| Crystal | Space group | Case | experiment | Method | Remark | Result |
|---|---|---|---|---|---|---|
| NiPtCuAl | Pmmm | - | - | DFT (PBEsol) | - | min. optical phonon freq. at Γ (imag. as negative) 134.8 cm⁻¹ |
| wurtzite GaN | P63mc | - | refractive index 2.3 (wurtzite, 300 K) | HSE06+BSE | - | refractive index n at 589 nm with electron-hole interaction 2.462 |
| Sn₂AuAg₃ | P3̄m1, No. 164 | - | - | DFT (PBEsol) | - | formation energy per atom 0.0 eV per atom |
| Al₂In₂N₃As | Pm, No. 6 | (001)-plane biaxial strain: -3% | - | DFT (r2SCAN) | without LO-TO splitting | ω_max(Γ) 687 cm⁻¹ |
| MnP-type palladium monosilicide | - | (100)-plane biaxial strain: -1.2% | - | DFT (PBEsol) | doubtful | total energy per atom referenced to zero strain 3.656 meV/atom |
| LaAl₂SiSn | P3m1, No. 156 | - | - | DFT (PBEsol) | - | min. optical phonon freq. at Γ (imag. as negative) 87.02 cm⁻¹; basal-plane resistivity due to electron-phonon scattering at 300 K 23.52 μΩ cm; ρ_ph(300 K) along c 153.6 μΩ cm; electron-phonon coupling strength λ 0.455; electron mean free path (EMFP) at 300 K 6.207 nm |
| Sn₅SSe₃Te | R3m, No. 160 | +1.5% strain along the [0001] axis, no transverse cell relaxation | - | DFT (r2SCAN) | doubtful: a control may not isolate what it is meant to, or may not be quite as described | total energy per atom referenced to zero strain 0.610 meV/atom; uniaxial stress (tension positive) 0.407 GPa |
| SnTi₂Zr₂Sb | I4mm, No. 107 | constrained to the Zr₂Ti₂BiSb lattice | - | HSE12s | - | calculated band gap E_g 0.0 eV |
| AlCdRbBr₆ | P312, No. 149 | - | - | DFT (r2SCAN) | without LO-TO splitting | ω_max(Γ) 295 cm⁻¹ |
| ZnCuTiMg | F4̄3m, No. 216 | (110)-plane biaxial strain: +3% | - | hybrid DFT (HSE06) | - | near-Fermi-level density of states (DOS, window half-width ≈ 0.2 eV) 0.424 states/eV per atom; average Fermi velocity 5.334 10⁵ m/s; total energy per atom referenced to zero strain 15.66 meV/atom; average in-plane stress (tensile positive) 5.191 GPa |
| Zr2SSe3 | Pm | - | - | rVV10 | without LO-TO splitting | ω_max(Γ) 289 cm⁻¹ |
| ordered Cd₀.₇₅Zn₀.₂₅Se | R3m, No. 160 | - | - | PET-OMat-S (machine-learned potential) | - | formation energy per atom -0.6 eV per atom |
| Rb₆OTe₂ | P3̄m1, No. 164 | - | - | r2SCAN+D3(BJ)-ATM | - | V/N 36 Å^3/atom |
| Sr4BaS5 | I4/mmm | - | - | SOGGA11 | - | calculated band gap E_g 2.6 eV |
| InNb₅ | P4/mmm, No. 123 | (001) plane strained biaxially by +3.6%, remaining dimensions unchanged | - | PET-OMat-S (machine-learned potential) | without LO-TO splitting | ω_max(Γ) 194 cm⁻¹ |
| NbAu5 | Cmmm | -2.4% uniaxial strain along [001], other dimensions held | - | MACE-MPA-0 (machine-learned potential) | doubtful: it relaxed to a cell whose proportions differ from the given one's by over 8% | total energy per atom referenced to zero strain 5.992 meV/atom; uniaxial stress (tension positive) -4.564 GPa |